Calculated properties

At the DFT-r2SCAN level, an extra Ga atom in low-density amorphous SiO2 (Fermi level in the centre of the gap) (remark: not checked against measurements; the glass is a bond-switching model) shows a most stable charge state of 1 e.

At the DFT-r2SCAN level, an O atom (bonded to 2 Hf at 2.05 to 2.14 Å and 1 Ti at 2.06 Å; 2.8 Å from the defect's centre; 2.1 Å into the amorphous HfO2 from the electrode's outer plane) at an N vacancy (in the electrode's outer plane against the amorphous HfO2) in a stack of MIM capacitor with TiN(001) electrodes, amorphous HfO2 and amorphous SiO2 dielectrics and 1.7 added O per nm² (remark: one small model of the interface; the stack has a lower, rebuilt form) shows a Bader charge on O in the ground state of -1.34 e and an electron accumulation on the atom upon its core ionization, counted over bands within approx. 1 eV of the Fermi level of -0.01.

According to DFT-r2SCAN, AlAs (F-43m) with Se on 3.12% of the As sites (6.8×10²⁰ cm⁻³) (periodic array of neutral dopants, at the undoped r2SCAN lattice) (remark: not checked against measurements) has a mean linear eigenstrain of the cell of -0.039 %, a dopant lattice expansion coefficient β = (Δa/a)/N of -0.57 Å³ and a calculated shift in band-gap energy when only the dopants' lattice strain is included of -0.002 eV.

At the harmonic transition-state theory on RPBE//rev-vdW-DF2 level, H2* → 2 H* on the (110) facet of NiAl, Al/Ni-terminated and precovered with 8.5 CH3 per nm² (A = 0.94 nm²) (remark: DFT didn't follow the whole path) shows a decadic logarithm of the forward rate coefficient in s⁻¹ at 200 °C of -2.4, a decadic logarithm of the forward rate coefficient in s⁻¹ at 300 °C of -0.3, a decadic logarithm of the forward rate coefficient in s⁻¹ at 400 °C of 1.3, a log10 of the site-normalized backward rate constant in s⁻¹ at unit coverages, 300 °C of 2.2 and a log10 of the probability of reaction per impinging gas molecule at 300 °C, provided the layer does not block it of -12.5.

At the optB86b-vdW on r2SCAN geometries level, Ni on Al's site in Ta2AlC [P63/mmc] (remark: not checked against measurements) shows a solution energy of Ni relative to bulk Ni and bulk Al of 0.83 eV.

At the r2SCAN-D4//ωB97X-D3(BJ) level, the product complex of the gas-phase ligand exchange Ta(CH3)Cl4 + Al(CH3)3 → Ta(CH3)2Cl3 + Al(CH3)2Cl (singlet) (remark: not checked against measurements) shows an enthalpy minus the summed enthalpies of the isolated reactants, all at 298 K of -88.3 kJ mol⁻¹.

At the HSE06 on r2SCAN+rVV10 geometries level, Ca and Zr co-doped wurtzite GaN (8.33% and 8.33% of cation sites, respectively) ((0001) film, equibiaxial strain 0%, one SQS realization (Ga40Ca4Zr4N48), lowest unconstrained path found for polarization switching in 48 f.u.) (remark: not checked against measurements) shows a switching barrier Eb of 86.4 meV per formula unit.

According to r2SCAN on HSE06 geometries, an Ag_Zr center in baddeleyite (ZrO2) (charge +2, spin 1/2, about C1 symmetry, nucleus: O with 1 Ag at 2.10 Å and 3 Zr at 2.24 to 2.57 Å, 2.57 Å from the atom with the most spin) (remark: a lower, rearranged state exists; in a test radical the isotropic part was over 25% off the all-electron value) has a ¹⁷O isotropic hyperfine coupling constant of -15.2 MHz and an axial component of the ¹⁷O hyperfine tensor, (A∥ − A_iso)/2 of -11.8 MHz.

According to RPBE-D3//r2SCAN+rVV10, InMe3 adsorbed on chlorinated α-Al2O3(0001), with 5.1 terminal Cl and 5.1 bridging OH per nm² (intact molecule, surface coverage 0.73 nm^-2) (remark: not checked against measurements; at best metastable, as a reacted form is lower in r2SCAN+rVV10) has an energy of adsorption, negative when adsorption is favorable of -0.38 eV.

At the r2SCAN-D4//ωB97X-D3(BJ) level, the product complex for the gas-phase protonolysis reaction ReF6 + H2O2 → Re(OOH)F5 + HF (doublet spin state) (remark: not checked against measurements; strong spin-orbit coupling is left out) shows an enthalpy minus the summed enthalpies of the isolated reactants, all at 298 K of -73.2 kJ mol⁻¹.

According to DD-PBE0 on HSE06 geometries, the Al_La-N_O complex in A-La2O3 (charge +2, spin 1/2, on the O site with 4 La at a mean 2.39 Å, about C1 symmetry, nucleus: O with 5 La at 2.42 to 2.98 Å, 3.14 Å from the atom with the most spin) has a ¹⁷O isotropic hyperfine coupling constant of -5.83 MHz, an axial component of the ¹⁷O hyperfine tensor, (A∥ − A_iso)/2 of -3.77 MHz, a nuclear quadrupole coupling constant of ¹⁷O of 1.02 MHz and an atomic spin population (Voronoi partitioning) of 0.023 electrons.

At the DFT-r2SCAN level, an As_Al center in wurtzite AlN (overall spin moment 0 μB when the defect charge is 0, 1 μB when it is -1) (remark: one charge is never the lowest (negative U); this method missed its lab check) shows a (0/−) defect level above the top of the valence band of 3.99 eV and a (0/−) defect level below the bottom of the conduction band of 0.92 eV.